Computed values

According to DFT-r2SCAN, an fcc Cu bicrystal with substitutional Ta at its Σ5 (210)[001] symmetric tilt boundary (one Ta atom per 0.14 nm² of boundary, pulled along its normal at 0 K with the lateral lattice held, 30-site bicrystal 3.6 Å across at its narrowest with boundaries 12 Å apart, strain counted from the clean bicrystal's length, tension positive) has an axial stress at an applied strain of 0% of -6.4 GPa, an axial stress at an applied strain of 3% of 0.7 GPa, an axial stress at an applied strain of 6% of 6.6 GPa, an axial stress at an applied strain of 9% of 11.4 GPa, an axial stress at an applied strain of 12% of 15.2 GPa and an axial stress at an applied strain of 15% of 18.0 GPa.